DFT results

At the PBEsol+U level, ScSnMoO6 [P42nm] shows a static dielectric constant ε_0 of 33.1.
According to DFT-r2SCAN, SrZnAsF [No. 129] has a static dielectric constant ε_0 of 15.7.